Simulation summary

crystal & symmetry & system & functional & remark & result & measured \\
\hline
HfZrN$_2$ & #123 & with +1% equibiaxial strain applied parallel to (001) & DFT-PBE & - & density of states within about 0.4 eV of the Fermi level 0.308 states/eV per atom & - \\
BCT-zinc monoxide & - & (110) facet, 17.6-Å-thick slab & r2SCAN+D3(BJ) & - & electron affinity 4.7 eV & ZnO (wurtzite, P63mc): electron affinity 4.57 eV (298 K) \\
InGa2AlO6 & R3 & Ti substituting for In, 1 in 4 & DFT-PBEsol & doubtful: the moment doesn't fit the electron count, so bands are partly filled on this k-mesh & net spin moment of the cell 0.897 μB; largest spin moment on one atom 0.695 μB & - \\
elemental silicon (Si) & #12 & (001) facet, H-passivated thin film, t = 14.1 Å & DFT-PBEsol & - & ionization energy 4.8 eV & - \\
wurtzite CdS & P63mc & (11-20) surface, 10.3 Å film & DFT-PBE & - & ionization energy 6.0 eV & CdS (P63mc): ionisation energy 7.21 eV \\
VSnSe$_4$ & #10 & - & DFT (LDA) & doubtful: it includes the strain energy of another functional's geometry & formation energy -0.4 eV per atom & - \\
beta-gallium sesquioxide & #12 & (100) facet, 11.9-Å-thick slab & DFT-r2SCAN & doubtful: it includes the strain energy of another functional's geometry & surface energy 0.7 J/m² & - \\
NbMn & - & (010)-oriented slab, thickness ≈ 11 Å, indexed as {110} in the underlying cubic cell, Ti substituted for the outermost Mn & vdW-DF-cx & - & density of states within about 0.2 eV of the Fermi level 1.073 states/eV per atom & - \\